First-principles data

Compound  Symmetry  Case  Theory  Remark  Result
4H-silicon carbide  -  Pd substitutional on Si (Pd_Si), Si_h site, net magnetic moment 0 μB when the charge is +2 and 1 μB when it is +1  DD-r2SCAN  such barriers missed their lab check, and real ones can be far lower  height of the crossing point above the initial-state minimum in the configuration coordinate diagram, hole capture at q = +1 0.04 eV; hole capture barrier from Marcus theory (initial charge state +1) 0.03 eV
β-silicon nitride  -  N on the Si site (N_Si), overall spin moment 1 μB when the defect charge is -4, 0 μB when it is -5  DD-r2SCAN  one charge is never the lowest (negative U); the same atoms are lower as another defect; an unsure charge correction; such barriers missed their lab check, and real ones can be far lower  classical electron trapping barrier from configuration-coordinate potential energy curves, defect charge -4 before capture 0.02 eV; Marcus activation energy for electron capture by the defect in charge state -4 0.00 eV
diamond cubic silicon  -  Ge–vacancy pair (v_Si–Ge_Si), overall spin moment 0 μB when the defect charge is +2, 1 μB when it is +1  r²SCAN  one charge would lose its carrier to a band; such barriers missed their lab check, and real ones can be far lower  height of the crossing point above the initial-state minimum in the configuration coordinate diagram, hole capture at q = +1 0.17 eV; hole capture barrier from Marcus theory (initial charge state +1) 0.13 eV
alpha-quartz silica  -  P substitutional on O (P_O), overall spin moment 1 μB when the defect charge is 0, 0 μB when it is -1  DD-r2SCAN  such barriers missed their lab check, and real ones can be far lower  classical electron trapping barrier from configuration-coordinate potential energy curves, defect charge 0 before capture 2.03 eV; Marcus activation energy for electron capture by the defect in charge state 0 1.92 eV
CuAu-I ordered InGaAs2  P-4m2  Pt on Ga's site, net spin 0 μB at charge +1 and 1 μB at charge 0  r²SCAN  the spin is unsure; such barriers missed their lab check, and real ones can be far lower  classical electron trapping barrier from configuration-coordinate potential energy curves, defect charge +1 before capture 0.07 eV; Marcus activation energy for electron capture by the defect in charge state +1 0.09 eV; hole capture barrier from Marcus theory (initial charge state 0) 0.01 eV
diamond-cubic Ge  Fd-3m  Ni on Ge's site, net spin 1 μB at charge -1 and 2 μB at charge -2  DD-r2SCAN  the spin is unsure; such barriers missed their lab check, and real ones can be far lower  classical electron trapping barrier from configuration-coordinate potential energy curves, defect charge -1 before capture 0.23 eV; Marcus activation energy for electron capture by the defect in charge state -1 0.30 eV; hole capture barrier from Marcus theory (initial charge state -2) 0.52 eV
monoclinic zirconium dioxide  -  Te substitutional on O (Te_O), at the O site with 3 Zr neighbors (average distance 2.09 Å), spin moment 0 μB in the +8 charge state and 1 μB in the +7 charge state  r²SCAN  it has rearranged away from the named sites; one charge is never the lowest (negative U); an unsure charge correction; one vibration describes it poorly; such barriers missed their lab check, and real ones can be far lower  classical electron trapping barrier from configuration-coordinate potential energy curves, defect charge +8 before capture 0.98 eV; Marcus activation energy for electron capture by the defect in charge state +8 0.22 eV
wurtzite gallium nitride  P6_3mc  Si substitutional on N (Si_N), overall spin moment 1 μB when the defect charge is 0, 0 μB when it is -1  HSE06  such barriers missed their lab check, and real ones can be far lower  classical electron trapping barrier from configuration-coordinate potential energy curves, defect charge 0 before capture 0.35 eV; Marcus activation energy for electron capture by the defect in charge state 0 0.40 eV; hole capture barrier from Marcus theory (initial charge state -1) 0.71 eV